Computed values

Task: estimate the r2SCAN result for V2MoRh [P4/mmm].
Answer: calculated band-gap energy 0.0 eV

Task: estimate the HSE06 result for antifluorite (NH4)2ReBr6.
Answer: calculated band-gap energy 2.5 eV

Q: What does r2SCAN give for Ba2AuAl6Si4 [R-3m]?
A: The calculated band-gap energy is 0.0 eV.

Task: estimate the r2SCAN+rVV10 result for AgPaI6 [C2/m].
Answer: calculated band-gap energy 0.9 eV

Task: estimate the r2SCAN result for CaIr2Si2 [P4/nmm].
Answer: calculated band-gap energy 0.0 eV

Q: What does r2SCAN+rVV10 give for Eu2SiSe4 [P2_1/m]?
A: The calculated band-gap energy is 0.2 eV.

Q: What does HSE06 give for SrGa2O4 [Ama2]?
A: The calculated band-gap energy is 4.5 eV.
Experimentally, SrGa2O4 (phase not stated) has an optical gap of 4.7 eV (optical absorption).

Task: estimate the r2SCAN+rVV10 result for Sr2ZnSnN [P2_1/m].
Answer: calculated band-gap energy 0.0 eV